DFT results

r2SCAN meta-GGA run on InGaZnO₄ with an amorphous structure, O atom (bonded to 1 In, 1 Ga and 2 Zn; 3.43 Å from the defect) at an O vacancy (charge 0; the missing O was bonded to 2 Ga and 1 Zn; nearest metals Ga at 2.3 Å, Zn at 2.7 Å, Ga at 3.1 Å, Ga at 3.2 Å and Zn at 3.5 Å) (remark: such values missed their lab check; a learned potential made the glass; includes a lasting rearrangement of the glass) finished: nuclear quadrupole coupling constant C_Q of ¹⁷O = 2.97 MHz, η (EFG) = 0.29